{"compound": "tetragonal La3 Ni2 S6", "space_group": "I4/mmm, no. 139", "method": "LDA", "D(E) averaged from about 0.4 eV below to about 0.4 eV above EF [states/eV per atom]": 0.663}
{"compound": "triclinic C16H10CdN4O2", "space_group": "P-1, no. 2", "method": "rVV10", "E_f [eV/atom]": -0.16}
{"compound": "monoclinic As2 Ca3 P1 S3 Y3", "space_group": "Cm, no. 8", "method": "HSE06", "atomic volume [Å³/atom]": 23.9}
{"compound": "tetragonal H5 In1 Rb2", "space_group": "P4/mmm, no. 123", "method": "LDA", "atomic volume [Å³/atom]": 17.9}
{"compound": "triclinic C20H19NO4", "space_group": "P-1, no. 2", "system": "-3.6% biaxial strain in the (010) plane, other dimensions held", "method": "LDA", "computed energy band gap [eV]": 1.88}
{"compound": "tetragonal Ag1 Cd1 Y10", "space_group": "I4/mmm, no. 139", "method": "HSE06", "D(E) averaged from about 0.4 eV below to about 0.4 eV above EF [states/eV per atom]": 1.224}
{"compound": "cubic Ge1 O3 Si1", "space_group": "Pm-3m, no. 221", "method": "MACE-MPA-0 (machine-learned potential)", "E_f [eV/atom]": -1.82}
{"compound": "RbGdS2", "space_group": "P63/mmc", "method": "r²SCAN", "largest local magnetic moment (spin contribution) [μB]": 6.768}
{"compound": "rhombohedral ordered InAs0.2Sb0.8", "space_group": "R3m, no. 160", "system": "+1.5% biaxial strain in the (0001) plane", "method": "optB88-vdW", "D(E) averaged from about 0.2 eV below to about 0.2 eV above EF [states/eV per atom]": 0.071, "strain energy [meV atom⁻¹]": 3.894, "⟨σ∥⟩ (tension positive) [GPa]": 1.118}
{"compound": "α-O", "space_group": "C2/m", "system": "-4.5% biaxial strain in the (100) plane", "method": "MN15-L", "computed energy band gap [eV]": 1.79}
{"compound": "Sr4Pd2Au", "space_group": "R-3m", "system": "R-3m order with 100% unlike pairs", "method": "MS-PBEl", "D(E) averaged from about 0.4 eV below to about 0.4 eV above EF [states/eV per atom]": 0.553}
{"compound": "NaLi2LaBi2", "space_group": "P-3m1", "method": "optB88-vdW", "E_f [eV/atom]": -0.77}
{"compound": "tetragonal Co2 Ga1 Ir2 Mg1 Ti2", "space_group": "P-4m2, no. 115", "method": "PBEsol", "D(E) averaged from about 0.2 eV below to about 0.2 eV above EF [states/eV per atom]": 0.388, "spin polarization around the Fermi energy [%]": 77.98, "Voigt–Reuss–Hill shear modulus [GPa]": 67.08, "Young's modulus (Voigt–Reuss–Hill average) [GPa]": 181.2, "second-order elastic constant C11 [GPa]": 325.2, "second-order elastic constant C12 [GPa]": 100.9}
{"compound": "CsCrSO6", "space_group": "P312", "method": "GW (G₀W₀@r2SCAN)", "computed energy band gap [eV]": 1.69}
{"compound": "In4NSb3", "space_group": "R3m", "system": "at 1.5 GPa", "method": "MACE-MPA-0 (machine-learned potential)", "atomic volume [Å³/atom]": 29.6}
{"compound": "NpBi", "space_group": "Fm-3m", "method": "optB88-vdW", "remark": "doubtful: the cell is unstable against strain in DFT", "longitudinal sound velocity vl (polycrystalline) [km/s]": 2.967, "transverse acoustic velocity vT in polycrystalline form [km/s]": 1.714, "elastic Debye temperature θD [K]": 177.3}
{"compound": "rhombohedral Mg5 Ni3 O8", "space_group": "R-3m, no. 166", "system": "spins parallel", "method": "LDA", "largest local magnetic moment (spin contribution) [μB]": 1.514}
{"compound": "tetragonal Al1 Cu1 Se2", "space_group": "P4_2/m, no. 84", "method": "r²SCAN", "directionally averaged hole effective mass (harmonic mean) [m_e]": 0.959, "Voigt–Reuss–Hill shear modulus [GPa]": 6.93, "Young's modulus (Voigt–Reuss–Hill average) [GPa]": 17.72, "second-order elastic constant C11 [GPa]": 19.72, "second-order elastic constant C12 [GPa]": 8.22}
{"compound": "tetragonal As3 Cd2 Cs1 Mg2", "space_group": "P-4m2, no. 115", "method": "PET-MAD-S 1.6+D3(BJ) (machine-learned potential)", "atomic volume [Å³/atom]": 26.5}
{"compound": "monoclinic Ag8 Al1", "space_group": "C2/m, no. 12", "method": "LDA", "remark": "doubtful", "D(E) averaged from about 0.2 eV below to about 0.2 eV above EF [states/eV per atom]": 0.248}
{"compound": "orthorhombic Nb1 Si4 Ti2 V1", "space_group": "Pmmm, no. 47", "method": "r²SCAN", "D(E) averaged from about 0.2 eV below to about 0.2 eV above EF [states/eV per atom]": 0.504}
{"compound": "hexagonal Al1 Cd4 Ga1 Pd2", "space_group": "P-6m2, no. 187", "system": "+2.4% biaxial strain in the (0001) plane", "method": "r2SCAN+rVV10", "computed energy band gap [eV]": 0.00}
{"compound": "tetragonal Ba1 La1 N5 Ti2", "space_group": "P4/mmm, no. 123", "method": "PBEsol", "second-order elastic constant C33 [GPa]": 231.7, "second-order elastic constant C44 [GPa]": 79.59, "ν_VRH": 0.312, "longitudinal sound velocity vl (polycrystalline) [km/s]": 6.532, "transverse acoustic velocity vT in polycrystalline form [km/s]": 3.413, "elastic Debye temperature θD [K]": 472.6}
{"compound": "rhombohedral ordered Hg0.6Zn0.4S", "space_group": "R3m, no. 160", "system": "+2% biaxial strain in the (11-20) plane, other dimensions held", "method": "HSE06", "computed minimum direct energy gap [eV]": 0.885, "strain energy [meV atom⁻¹]": 8.127, "⟨σ∥⟩ (tension positive) [GPa]": 2.746}
{"compound": "Si5Sn", "space_group": "Cmmm", "method": "PBEsol", "minimum optical phonon frequency ω_min at the Γ point (imaginary modes negative) [1/cm]": -72.58}
{"compound": "Ca2ZnSb2", "space_group": "C2/m", "system": "+1% biaxial strain in the (010) plane", "method": "PBEsol", "computed energy band gap [eV]": 0.00}
{"compound": "B19 WIr", "space_group": "Pmma, no. 51", "system": "-1.2% uniaxial strain along [001]", "method": "r²SCAN", "D(E) averaged from about 0.2 eV below to about 0.2 eV above EF [states/eV per atom]": 0.569, "mean magnitude of the group velocity on the Fermi surface [10⁵ m/s]": 5.823, "strain energy [meV atom⁻¹]": 3.603, "uniaxial stress (tension positive) [GPa]": -6.631}
{"compound": "CrMoB2", "space_group": "Amm2", "method": "optB88-vdW", "D(E) averaged from about 0.2 eV below to about 0.2 eV above EF [states/eV per atom]": 0.582, "mean magnitude of the group velocity on the Fermi surface [10⁵ m/s]": 4.083}
{"compound": "tetragonal Co1 Cu1 O4", "space_group": "I4_1md, no. 109", "system": "at 8 GPa", "method": "HSE06", "magnetic moment [μ_B/atom]": 0.33}
{"compound": "HfSnW2O10", "space_group": "Cm", "method": "HSE06", "computed energy band gap [eV]": 1.68}
{"compound": "VSi", "space_group": "P213", "method": "AM05", "D(E) averaged from about 0.2 eV below to about 0.2 eV above EF [states/eV per atom]": 0.488}
{"compound": "tetragonal C5 Cu1 Fe1 N6 O1", "space_group": "I4mm, no. 107", "method": "MACE-MPA-0 (machine-learned potential)", "atomic volume [Å³/atom]": 19.9}